HSE12s predicts that Ca2Eu2As2O (space group No. 35) (superlattice, 2/2 stacking) has a net magnetic moment μ of 2.00 μ_B/atom.